According to r2SCAN on r2SCAN+rVV10 geometries, a Zr atom (bonded to 3 N, H and 5 C, and to O of the surface) of intact adsorbed ZrCp(NMe2)3 on bare monoclinic ZrO2(-111) (coverage 0.75 per nm²) has a ground-state partial charge on Zr from Bader analysis of 2.35 e, a Bader charge of Zr with the core hole (hole charge included) of 2.19 e and a Bader electrons gained by the adsorbate upon core-hole creation (overestimates the charge transfer) of 0.29.
At the r2SCAN level, a defect pair of Hf on the Al site and Zr on the Al site in corundum (Al₂O₃) (charge -2, atom: Zr with 6 O at 2.13 to 2.26 Å, 1 Hf at 2.52 Å and 1 Al at 2.70 Å, part of the defect) shows a ground-state q_Bader(Zr) of 1.55 e.